Computed values

| crystal | symmetry | case | expt. | method | remark | result |
|---|---|---|---|---|---|---|
| LiCuMnO4 | Imma | (110) surface | - | RPBE | - | adsorption energy of H by RPBE -1.55 eV |
| half-Heusler DyPtBi | - | Na at an interstitial site (Naᵢ) | - | r2SCAN meta-GGA | 4f moments left out | binding energy of one added Na atom -1.07 eV; voltage for one added Na atom -1.07 V; volume that one added Na atom takes up 12.7 Å³; change of the cell's net moment with one Na atom added 0.00 μB |
| AgInSeS | I2₁2₁2₁ | - | - | r²SCAN+rVV10 | - | density 5.37 g/cm³; energy above competing phases 5 meV/atom; cohesive energy 3.41 eV/atom |
| Cd₃O₂S | Cc | - | - | DD-r²SCANH with spin-orbit coupling | - | excess of the least direct gap over the band gap by DD-r2SCANH 0.00 eV |
| Ge₂Te₃ | P3̄1m | (101̄2) surface plane | - | r²SCAN+rVV10 | - | surface energy 0.29 J/m2 |
| Mg4VO5 | C2/m | - | - | HSE06 hybrid DFT | - | calculated band gap 3.45 eV |
| La₃In₅O₁₂ | Ia3̄d | - | - | DD-r²SCANH with spin-orbit coupling | - | calculated band gap 4.65 eV |
| FeZrI₆ | P3̄1c | (21̄1̄2) surface plane | - | r²SCAN+rVV10 | - | surface energy 0.27 J/m2 |
| kawazulite (Bi₂Te₂Se) | - | - | density 8.08 g/cm³ (kawazulite, calculated from X-ray cell) | r²SCAN+rVV10 | - | density 7.56 g/cm³; cohesive energy 2.91 eV/atom |
| NdP₃O₉·3H₂O | P6̄ | - | - | r2SCAN meta-GGA | - | density 3.09 g/cm³; energy above competing phases 34 meV/atom |
| NaCu₄S₄ | P3̄m1 | (0001) surface plane | - | RPBE | on the CuS side of (0001), next to Cu, Na and S | energy of O2's fragments side by side in RPBE -0.52 eV |
| ZrSn(BO₃)₂ | R3̄ | - | - | HSE06 hybrid DFT | - | calculated least direct gap 4.65 eV |
| Ca₃Fe₂Re₂O₁₂ | P1 | - | - | r²SCAN+U | - | net magnetic moment 0.00 μB/atom |
| Co₂MnAl | P4/mmm | - | - | r2SCAN meta-GGA | - | density 7.12 g/cm³; energy above competing phases 45 meV/atom; cohesive energy 4.39 eV/atom; states at Fermi level 0.59 per eV per atom |
| TaNbO₄ | Cmmm | - | - | r2SCAN meta-GGA | - | volume 11.8 Å³/atom |
| Cs₈Cu₁₆PtV₇Se₃₂ | P1 | - | - | HSE06 hybrid DFT | - | calculated band gap 0.88 eV |